Calculated properties

r2SCAN meta-GGA run on Ca5Si4B30 [Cmmm] finished: total magnetic moment per atom = 0.00 Bohr magnetons per atom
r2SCAN meta-GGA run on Ca11Al14O32(021) surface [C2] finished: surface formation energy = 1.21 J/m^2
r2SCAN meta-GGA run on NaAg3O4 [P2_1/c] finished: B0 = 71 GPa
r2SCAN meta-GGA run on VMnP(112) surface [Pnma] finished: surface formation energy = 1.75 J/m^2